Calculated properties

crystal & symmetry & theory & shear modulus (Hill average) [GPa] & Young's modulus (Hill average) [GPa] & highest zone-centre vibration of the computed cell [cm⁻¹] & energy of mixing from Cs4BeBi2 and K4BeBi2 in the R-3m structure [meV/atom] & Poisson's ratio (Hill average) & longitudinal speed of sound in a polycrystal [km/s] \\
\hline
Cs$_{3}$KBeBi$_{2}$ & #160 & PET-OMat-S (machine-learned potential) & 4.29 & 11.17 & 618.8 & 13.3 & 0.301 & 1.951 \\